cubic gallium(III) nitride [F-43m] (under [100] uniaxial tensile stress) was studied in r2SCAN, where its d(Ga–N) of the most stretched bond at tensile strain ε = 12.5% equals 1.992 Å, its d(Ga–N) of the most stretched bond at tensile strain ε = 15% equals 2.004 Å, its d(Ga–N) of the most stretched bond at tensile strain ε = 17.5% equals 2.017 Å, its d(Ga–N) of the most stretched bond at tensile strain ε = 20% equals 2.032 Å, its d(Ga–N) of the most stretched bond at tensile strain ε = 22.5% equals 2.048 Å and its d(Ga–N) of the most stretched bond at tensile strain ε = 25% equals 2.065 Å.